DFT results

NaAlTe<sub>2</sub> (I-42d, tetragonal)
functional: mBJ
calculated excess of the least direct gap over the band gap in mBJ: 0.11 eV